DFT results

Task: estimate the GGA-PBEsol result for CoNiO4 (P2/m) (remark: doubtful: it includes the strain energy of another functional's geometry).
Answer: formation energy -0.91 eV/atom

Q: What does LDA give for the (110) surface of CoNiIn2 (P4/mmm) (6.5 Å film) (remark: doubtful)?
A: The spin polarisation near the Fermi level is -8.73 %.

Task: estimate the r²SCAN+rVV10 result for the (010) surface of WMo2 (Cmmm) (6.6 Å film) (remark: doubtful: it includes the strain energy of another functional's geometry).
Answer: surface energy 3.67 J/m2

Q: What does GGA-PBEsol give for a (010) slab of barium lead tin sulfide BaPbSn2S4 (No. 12) (film thickness 4.2 Å)?
A: The surface energy is 0.24 J/m2.